At the vdW-DF level, monoclinic S4SnTi (P2/m, no. 10) shows a volume of 23.7 Å³/atom.
According to DFT (PBE), tetragonal ordered Hf0.5Ti0.5O2 (I-4m2, no. 119) has a volume of 13.0 Å³/atom.